{"compound": "interstitial O near the interface of amorphous HfO2 on amorphous SiO2", "system": "2.1 Å into the amorphous HfO2 from interface 2, bonded to 1 Hf + 1 Si at charge 0, bonded to 2 Hf + 1 Si at charge -2", "method": "HSE06", "remark": "one site in one model; its depth differs with its charge", "total spin magnetisation in charge state -1 [μB]": 1, "nearest-neighbour distance of the O atom (O–Si), q = -1 [angstrom]": 1.610, "Q(O) from IAO analysis, charge state -1 [e]": -0.85, "largest atomic Hirshfeld spin population, on O, charge state -1 [μB]": 0.65}
{"compound": "O vacancy with 2 N in place of 2 O beside it near the interface of amorphous Al2O3 on β-Ga2O3(-201)", "system": "1.1 Å into the amorphous Al2O3 from interface 1", "method": "HSE06", "remark": "one site in one model; the defect moves or rebonds away from this site", "total spin magnetisation in charge state +1 [μB]": 1, "largest atomic Hirshfeld spin population, on N, charge state +1 [μB]": 0.52}
{"compound": "N added to a regular Si-Si bond near the interface of SiO2 on Si-strained Si0.75Ge0.25(001)", "system": "1.6 Å into the Si0.75Ge0.25 from interface 1", "method": "HSE06", "remark": "one site in one model; its rebonding leaves an atom further out short of a bond", "total spin magnetisation in charge state -1 [μB]": 0.00, "nearest-neighbour distance of the N atom (N–Si), q = -1 [angstrom]": 1.729, "Q(N) from IAO analysis, charge state -1 [e]": -1.10}
{"compound": "an As vacancy near the interface of Al2O3 on As-terminated In0.5Ga0.5As(001)", "system": "6.8 Å into the In0.5Ga0.5As from interface 1, the upper As-terminated (001) face of In0.5Ga0.5As against Al2O3, at a site bonded to 2 Ga + 2 In", "method": "HSE06", "remark": "one site in one model; the defect moves or rebonds away from this site", "total spin magnetisation in charge state -3 [μB]": 0.00, "shortest distance between neighboring atoms across the vacancy, Ga-In, charge state -3 [angstrom]": 2.66}
{"compound": "Si monovacancy near the SiO2/Si(001) interface (model 3)", "system": "7.6 Å into the Si from interface 1, at a site bonded to 4 Si", "method": "HSE06", "remark": "one site in one model", "total spin magnetisation in charge state -1 [μB]": 1, "minimum Si–Si distance across the vacancy (q = -1) [angstrom]": 2.69, "largest atomic Hirshfeld spin population, on Si, charge state -1 [μB]": 0.46}
{"compound": "fluorine interstitial near the heterointerface of an amorphous HfO2 film on amorphous InGaZn4O7", "system": "0.4 Å into the amorphous InGaZn4O7 from interface 2, bonded to 2 Hf at charge +1, bonded to 1 Hf at charge -1", "method": "HSE06", "remark": "one site in one model; its depth differs with its charge", "total spin magnetisation in charge state -1 [μB]": 0.00, "nearest-neighbour distance of the F atom (F–Hf), q = -1 [angstrom]": 2.004, "Q(F) from IAO analysis, charge state -1 [e]": -0.53}
{"compound": "W on Ga's site with added H near the interface of amorphous SiO2 on amorphous InGaZnO4", "system": "0.3 Å into the amorphous InGaZnO4 from interface 1", "method": "HSE06", "remark": "one site in one model", "total spin magnetisation in charge state 0 [μB]": 0.00}
{"compound": "an N vacancy near the interface of Al2SiO5 on GaN(0001)", "system": "0.8 Å into the GaN from interface 2, the N face, (000-1), of GaN against Al2SiO5, at a site bonded to 3 Ga + 1 Si", "method": "HSE06", "remark": "one site in one model", "total spin magnetisation in charge state -2 [μB]": 1, "shortest distance between neighboring atoms across the vacancy, Si-Ga, charge state -2 [angstrom]": 2.55, "largest atomic Hirshfeld spin population, on Ga, charge state -2 [μB]": 0.17}
{"compound": "one Ne atom on free-standing monolayer 1H-MoS2 with two neighbouring S vacancies in the upper face", "system": "at the transition state for passing through", "method": "HSE06-D3(BJ) on r²SCAN+rVV10 geometries", "remark": "bonds of the sheet break open; new bonds form within the sheet", "total magnetic moment [μB]": 2, "μ_anti,max (PAW sphere) [μB]": 0.55, "maximum local moment magnitude, PAW-sphere integrated [μB]": 0.74, "calculated occupied–unoccupied gap at the Brillouin-zone centre (79-atom periodic sheet) [eV]": 0.70}
{"compound": "Ga dangling bond (backed by three N) with Si in place of the Ga near the interface of SiO2 on GaN(1-100)", "system": "0.6 Å into the GaN from interface 1", "method": "HSE06", "remark": "one site in one model", "total spin magnetisation in charge state 0 [μB]": 0.00, "nearest-neighbour distance of the Si atom (Si–N), q = 0 [angstrom]": 1.887, "Q(Si) from IAO analysis, charge state 0 [e]": 0.69}
{"compound": "interstitial H near the interface of amorphous HfO2 on monolayer WSe2", "system": "5.3 Å into the amorphous HfO2 from interface 1, bonded to 1 O at charge +1, bonded to 3 Hf at charge -1", "method": "HSE06+D3(BJ)", "remark": "one site in one model", "total spin magnetisation in charge state -1 [μB]": 0.00, "nearest-neighbour distance of the H atom (H–Hf), q = -1 [angstrom]": 1.965, "Q(H) from IAO analysis, charge state -1 [e]": -0.23}
{"compound": "an In dangling bond (backed by two P and one O) with added OH near the interface of Al2O3 on In-terminated InP(001)", "system": "0.3 Å into the InP from interface 2, the lower cation-terminated (001) face of InP against Al2O3", "method": "HSE06", "remark": "one site in one model; the passivant also bonds to other atoms", "total spin magnetisation in charge state 0 [μB]": 0.00}
{"compound": "a Si vacancy near the interface of SiO2 on relaxed Si0.25Ge0.75(001)", "system": "8.0 Å into the Si0.25Ge0.75 from interface 1, at a site bonded to 3 Ge + 1 Si", "method": "HSE06", "remark": "one site in one model", "total spin magnetisation in charge state 0 [μB]": 0.00, "minimum Ge–Ge distance across the vacancy (q = 0) [angstrom]": 3.04}
{"compound": "near-interface arsenic vacancy in the Al2O3/In-terminated InAs(001) stack", "system": "8.2 Å into the InAs from interface 2, the lower cation-terminated (001) face of InAs against Al2O3, at a site bonded to 4 In", "method": "HSE06", "remark": "one site in one model", "total spin magnetisation in charge state -1 [μB]": 0.00, "minimum In–In distance across the vacancy (q = -1) [angstrom]": 3.07}
{"compound": "substitutional nitrogen (N_O) with additional hydrogen near the a-HfO2/a-InGa3Zn2O8 heterointerface", "system": "2.3 Å into the amorphous InGa3Zn2O8 from interface 1", "method": "HSE06", "remark": "one site in one model; the passivant doesn't stay bonded at the defect; its depth differs with its charge", "total spin magnetisation in charge state +5 [μB]": 1, "largest atomic Hirshfeld spin population, on N, charge state +5 [μB]": 0.53}
{"compound": "Si dangling bond (backed by three C) with added SH near the interface of SiO2 on the polar faces of 4H-SiC (model 3)", "system": "0.7 Å into the 4H-SiC from interface 1, the Si face, (0001), of 4H-SiC against SiO2", "method": "HSE06", "remark": "one site in one model; its depth differs with its charge", "total spin magnetisation in charge state 0 [μB]": 0.00}